Simulation summary

* monoclinic Rb2AuCuSe2 (space group C2/m): TASK electron effective mass 0.44 electron masses
* Ca2BiSbO6 (space group C2/m): PBEsol electron effective mass 0.57 electron masses
* B7NP6 (space group I-4m2): GFN1-xTB (tight binding) electron effective mass 0.45 electron masses
* tetragonal LiAuCl2 (space group I-42d): TASK electron effective mass 0.57 electron masses
* half-Heusler NbIrSn: WC electron effective mass 0.22 electron masses
* rhombohedral La2LuAlO6 (space group R-3): PBEsol (remark: doubtful) electron effective mass 3.16 electron masses
* monoclinic AgPbInS3 (space group Cm): PBEsol (remark: doubtful) electron effective mass 0.43 electron masses
* Sc2H2IBr3 (space group P3m1): r2SCAN electron effective mass 1.60 electron masses
* monoclinic Rb2BaSn2Te4 (space group C2/m): PBEsol electron effective mass 0.22 electron masses
* triclinic ordered BaAl1.5Ga0.5O4 (space group P1): HSE06 electron effective mass 0.43 electron masses
* tetragonal ordered CuIn0.5Al0.5S2 (space group I-42m): r2SCAN+D3(BJ)-ATM electron effective mass 0.20 electron masses
* LiLaYC3O9F (space group P3m1): LDA electron effective mass 1.22 electron masses